Calculations on a Na substitutional on Sr (NaSr) in Sr₂RuRhO₆ (R-3) (site fraction 1/6) with MACE-MPA-0 (machine-learned potential) yield a substitution energy of 3.27 eV.
With PBEsol+D3(BJ), we obtain for a Cd substitutional on Zn (CdZn) in Mg₂ZnSb₂ (P3m1) (site fraction 1/9) (remark: doubtful: it includes the strain energy of another functional's geometry) a substitution energy of -0.08 eV.
With DFT (r2SCAN), we obtain for an Ag substitutional on Mg (AgMg) (site 1 of 2) in ordered Mg₀.₄Cd₀.₆S (R3m) (site fraction 1/8) a substitution energy of 4.10 eV.
Calculations on a Ta substitutional on Mo (TaMo) in Al₂MoO₆ (P4₂/mnm) (site fraction 1/4) with hybrid DFT (HSE06) yield a substitution energy of -1.51 eV.